First-principles data

We ran r2SCAN on CsTe2O6 in Fd-3m and found that its absorption cross section per unit volume of a small sphere in water from 400 to 700 nm is 8.0 μm²/μm³ and its absorption cross section per unit volume of a small sphere in water from 700 to 1350 nm is 29 μm²/μm³.